Simulation summary

Formula; Space group; Theory; Stiffness matrix element C33 [GPa]; Stiffness matrix element C44 [GPa]; ν (Hill average); Longitudinal sound velocity vl (polycrystalline) [km/s]; vt (polycrystal) [km/s]; ΘD (elastic) [K]
SrAuPdSi2; No. 119; DFT-HSE06; 169.6; 56.54; 0.296; 4.574; 2.464; 306.4
Y2AgAuTe; No. 187; DFT-r2SCAN; 78.50; 1.23; 0.453; 3.152; 0.921; 104.6